First-principles data

| formula | symmetry | case | functional | result |
|---|---|---|---|---|
| TiPd4Al3 | R-3m | Ge on the Al site (site 1 of 2), 1 in 12 | AM05 | density of states within about 0.4 eV of the Fermi level 0.557 states/eV per atom |
| Fe2Co3Ni2 | - | slab cut parallel to the (100) plane, about 8 Å thick (on the ordered crystal's own axes), with Ru for the outermost Fe | LDA | net moment 1.5 μB/atom |